Simulation summary

(310)-oriented Ti8Si surface (#12); PBEsol; surface energy per unit area 2.09 J/m2
defect chalcopyrite CdIn2Te4 (I-4), (100) surface; r²SCAN; surface energy per unit area 0.37 J/m2
(1-10)-oriented Mo11RhSi24 surface (#1); r²SCAN; surface energy per unit area 1.68 J/m2
(10-11)-oriented Nb2CAs MAX phase surface; r²SCAN; surface energy per unit area 1.96 J/m2
(001)-oriented LiIn2PSe2 surface (#119); r2SCAN+rVV10; surface energy per unit area 0.49 J/m2
(0001)-oriented Co13Pt3 surface (#187); r²SCAN; surface energy per unit area 1.97 J/m2
CuCrTeO6 (Pnn2), (100) surface; r2SCAN+U; surface energy per unit area 0.80 J/m2
(001)-oriented HfSeI surface (#131); r²SCAN; surface energy per unit area 0.20 J/m2